r2SCAN+rVV10 gives a Ru_Cu center in chalcopyrite copper gallium diselenide (I-42d, #122) (substitution level 1/10) a computed maximum bandgap in the neighbourhood of the Fermi energy of 0.373 eV and a computed electronic gap between occupied and empty levels of 0.373 eV. When undoped CuGaSe2 (I-42d) is measured, the band gap is 1.63 eV.